Simulation summary

[DFT (r2SCAN)] low-density a-InGaZnO4 (ρ = 5.24 g/cm³), Zn atom (bonded to 3 O; 3.21 Å from the defect) at an O vacancy holding two H (charge 0; as two H on metals; the missing O was bonded to 1 In, 1 Ga and 1 Zn; nearest metals Ga at 1.7 Å, Zn at 1.8 Å, In at 2.7 Å, Zn at 2.8 Å and In at 3.5 Å) (remark: such values missed their lab check; a learned potential made the glass): C_Q(⁶⁷Zn) = 52.1 MHz, electric field gradient asymmetry parameter = 0.19
[detailed balance with unit sticking on r²SCAN+rVV10//rev-vdW-DF2] Al(CH3)3 on the (211) surface of rhodium (remark: the same calculation in rev-vdW-DF2 missed its lab check on binding energies; some starts fell apart, so it may be short-lived; the slab's lower magnetic state isn't used): log10 of the desorption rate constant in s⁻¹ at 200 °C = -11.2, log10 of the desorption rate constant in s⁻¹ at 300 °C = -6.0, log10 of the desorption rate constant in s⁻¹ at 400 °C = -2.4
[harmonic transition-state theory on r²SCAN+rVV10//rev-vdW-DF2] reaction Ir(EtCp)(CO)2* + O* → Ir(EtCp)(CO)* + CO2* on Ir(111) (remark: the same calculation in rev-vdW-DF2 missed its lab check on barriers; only an estimate, as no saddle converged): base-10 logarithm of the per-site forward rate constant in s⁻¹ at 200 °C and unit coverages = 6.3, base-10 logarithm of the per-site forward rate constant in s⁻¹ at 300 °C and unit coverages = 7.6, base-10 logarithm of the per-site forward rate constant in s⁻¹ at 400 °C and unit coverages = 8.6, log10 of the reverse rate constant in s⁻¹ at 300 °C, per site at unit coverages = 8.4
[PBE0-D3(BJ)//ωB97X-D3(BJ)] gas-phase DI channel e⁻ + CH2I2 → 2e⁻ + CHI2⁺ + H: reaction threshold energy from thermochemistry at 0 K = 11.75 eV
[rev-vdW-DF2] solid Al(PMe3)Cl3, molecular crystal, space group P21/m, 2 formula units per primitive cell (remark: this method missed its lab check on differences between like compounds; melting and decomposition are ignored; this method overstates metal-organics' vapor pressures, on average over tenfold; this functional's sublimation energies depend on the pseudopotentials): log10 of the 25 °C saturation vapor pressure in Pa = -2.5, log10 of the 75 °C saturation vapor pressure in Pa = 0.1, log10 of the 125 °C saturation vapor pressure in Pa = 2.0, log10 of the 175 °C saturation vapor pressure in Pa = 3.5, T_subl at p_sat = 1 Torr = 401 K
[optB88-vdW//r²SCAN+rVV10] bare Ru(0001), inhibitor layer of butanoic acid (bound by nPrCOOH → C4H7O2* + ½ H2), 1.57 nm² cell (remark: r2SCAN+rVV10 missed its lab check on layers' densities and losses): differential adsorption reaction energy per molecule, 4.4 → 5.1 molecules/nm² (negative = exothermic) = -1.73 eV, differential adsorption reaction energy per molecule, 5.1 → 5.7 molecules/nm² (negative = exothermic) = -1.46 eV, differential adsorption reaction energy per molecule, 5.7 → 6.3 molecules/nm² (negative = exothermic) = -1.19 eV, differential adsorption reaction energy per molecule, 6.3 → 7 molecules/nm² (negative = exothermic) = 0.82 eV
[ωB97M-V//ωB97X-D3(BJ)] the gas-phase dissociation CuCl(OH2)⁺ → Cu(OH2)⁺ + Cl (remark: not checked against measurements; the double hybrid and the other functionals disagree): 0 K dissociation energy = 1.85 eV
[LAK + Boltzmann transport with a constant relaxation time] orthorhombic Mo2C, r2SCAN-relaxed structure, a < c < b (remark: the same calculation in r2SCAN missed its lab check on Hall coefficients for a constant mean free path): 295 K ordinary Hall coeff. (low field, B along a, − for electrons, + for holes) = -3.64 ×10⁻¹⁰ m³/C, ordinary RH at 295 K (H ∥ b, low-field limit, negative if electron-like) = 0.039 ×10⁻¹⁰ m³/C, ordinary Hall resistivity per unit field ρH/B at 295 K for weak B along c (negative for electron-like conduction) = -2.55 ×10⁻¹⁰ m³/C, ordinary RH at 295 K (low-field limit, directional average, negative if electron-like) = -2.05 ×10⁻¹⁰ m³/C
[r²SCAN+rVV10] slab model of the orthorhombic Pca21 ZrO2 (011) surface (free-standing, 8 cation layers), [001] polar axis, 1×2 in-plane cell, 3 F⁻ per 76 Å² cell added to the positive side, each paired with one F replacing O on the negative side (remark: not checked against measurements; it may have no barrier to the lower form; only metastable): polar displacement at the film center normalized to the bulk value (along the bulk polar direction) = 141 %, magnitude of the in-plane cation–anion polar displacement at the film center = 0.275 Å, polar displacement of cations relative to anions at the film center, toward the positive surface = 0.303 Å
[ωB97X-D3(BJ)] gaseous AlCl2(OPh)⁻, doublet, anion of: dichloro(phenoxo)aluminium: ZPE = 2.664 eV
[r²SCAN + a wind-force scattering model] Ag in Fm-3m, jump of one solute Cu atom into a neighboring Ag vacancy, 2.9 Å jump with fractional vector 0, 0.5, 0.5 (remark: this method missed its lab check): K (= Z*w·ρ, j ∥ jump direction, negative along the electron flow) = -94 uOhm cm
[DFT (r2SCAN)] silicon dangling bond with two Si neighbors and one O neighbor, near the interface between Si(001) and HfO2, 0.6 Å into the Si from interface 2, the lower (001) face of Si against HfO2, total charge +1, reaction: Si-H + H in a bond of the channel → bare Si + H2 (remark: one path at one site in one model; the same calculation in HSE06 missed its lab check): E(initial) w.r.t. isolated neutral DB + gas-phase H2 + hole at E_VBM(Si) = -0.40 eV, transition state (TS) energy with the noninteracting neutral dangling bond, H2 gas molecule and Si valence-band-edge hole as the reference = 0.65 eV, FS energy vs. bare neutral DB, H2(g) and a hole at the Si VB edge = -0.03 eV
[binary-encounter-Bethe (BEB) theory on Hartree-Fock orbitals with an ωB97M-V threshold] gaseous Fe(acac), name: (acetylacetonato)iron (remark: not checked against measurements; Hartree-Fock's electronic state may differ from DFT's; a ground state's spin is unsure): peak electron-impact total ionization cross section (TICS) = 16.6 Å², incident electron energy at maximum ionization cross section = 82 eV
[r²SCAN molecular dynamics] initially adsorbate-free TiN(100) slab with F added at an areal density of 1.4 nm⁻², recoil ejection of F from the surface, outermost F atom with 1 F-Ti bond to the surface, recoil along the outward surface normal, 0.71 nm² cell, 0 K (remark: not checked against measurements; the fragment may still share charge with the slab where its flight was stopped; from the kinematics of one elastic head-on hit from behind, so not a sputtering threshold): minimum He projectile energy E_min for the threshold recoil = 10.8 eV, minimum Ne projectile energy E_min for the threshold recoil = 6.21 eV, minimum Ar projectile energy E_min for the threshold recoil = 7.10 eV, minimum Kr projectile energy E_min for the threshold recoil = 10.3 eV, minimum Xe projectile energy E_min for the threshold recoil = 14.0 eV, incident e⁻ energy at the onset of ejection by direct momentum transfer = 51.1 keV
[RPBE + transition-state theory with a kT/h prefactor] a regular Si-N bond near the interface of Si2N2O on Si(001), 2.2 Å into the amorphous Si2N2O from interface 1, total charge 0, reaction: Si-N + HF → Si-F + H-N (remark: one path at one site in one model; the bonds that change differ from those named; may include a change elsewhere in the stack; more than one step, with one saddle converged; not checked against measurements): log10 of the ZPE-corrected forward rate constant in s⁻¹ at 125 °C = 5.5, log10 of the ZPE-corrected forward rate constant in s⁻¹ at 400 °C = 8.8, log10(k_rev/s⁻¹) with zero-point energy correction at 125 °C = -13.8, log10(k_rev/s⁻¹) with zero-point energy correction at 400 °C = -2.6
[r²SCAN ΔSCF] cubic In2O3, Ga–vacancy defect pair (Ga_In–V_In), charge -3, on the In site with 6 O at 2.18 Å and the In site with 6 O at 2.13 to 2.23 Å, atom: O with 1 Ga at 1.87 Å and 2 In at 2.12 to 2.15 Å, 1.9 Å from the defect (remark: such values missed their lab check): binding-energy shift of the O 1s photoemission peak from its position in the defect-free material = -1.68 eV, initial-state contribution to the O 1s core-level shift relative to the perfect crystal = -1.84 eV, final-state term of the O 1s CLS (referenced to the defect-free bulk) = 0.16 eV